{"formula": "Ru7Al", "sg": "Fm-3m, cubic", "xc": "GFN1-xTB (tight binding)", "lowest optical phonon at the zone centre (negative if imaginary) [cm⁻¹]": 41.31}
{"formula": "BaLu2Se3", "sg": "P-3m1, trigonal", "xc": "optB88-vdW", "elastic constant C33 [GPa]": 84.69, "elastic constant C44 [GPa]": 52.82, "Poisson's ratio (Hill average)": 0.303, "longitudinal speed of sound in a polycrystal [km/s]": 3.688, "transverse speed of sound in a polycrystal [km/s]": 1.960, "elastic Debye temperature [K]": 219.3}
{"formula": "Ni6FeSb", "sg": "Cmmm, orthorhombic", "xc": "PBEsol", "calculated band gap [eV]": 0.00}
{"formula": "Au2AsPS8", "sg": "C2, monoclinic", "xc": "r2SCAN+D3(BJ)", "remark": "doubtful", "mean electronic relative permittivity": 8.125, "long-wavelength refractive index (mean over directions)": 2.850}
{"formula": "KSbTe2", "sg": "R3m, rhombohedral", "xc": "r2SCAN", "volume [Å³/atom]": 36.1}
{"formula": "V2GaN MAX phase", "xc": "r2SCAN", "volume [Å³/atom]": 11.5}
{"formula": "AgPdH3", "sg": "P63/mmc, hexagonal", "xc": "LDA", "formation energy [eV/atom]": -0.02}
{"formula": "Be3MgS3Se", "sg": "P3m1, trigonal", "xc": "PBEsol", "lowest optical phonon at the zone centre (negative if imaginary) [cm⁻¹]": 70.18, "mean electronic relative permittivity": 5.295, "long-wavelength refractive index (mean over directions)": 2.301, "birefringence (extraordinary less ordinary index)": 0.026}
{"formula": "MnAg2AuS4", "sg": "I-42m, tetragonal", "case": "+1% equibiaxial strain in (001), other strain components zero", "xc": "SCAN+rVV10", "magnetic moment [μB/atom]": 0.27}
{"formula": "RbAuSeTe2", "sg": "C2/c", "xc": "HSE06", "calculated smallest direct gap [eV]": 1.353}
{"formula": "ScAg2Ga2", "sg": "I4/mmm, tetragonal", "case": "at the lattice parameters of YAg2Ga2", "xc": "HSE12s", "lowest optical phonon at the zone centre (negative if imaginary) [cm⁻¹]": 62.75}
{"formula": "Hf2RhCu3", "sg": "P4mm, tetragonal", "xc": "r2SCAN", "lattice constant a [Å]": 3.322, "lattice constant c [Å]": 8.265, "density [g/cm³]": 11.84, "mean distance to the nearest neighbour [Å]": 2.683, "shortest distance from Cu to its first shell of neighbours [Å]": 2.653, "longest distance from Cu to its first shell of neighbours [Å]": 2.858}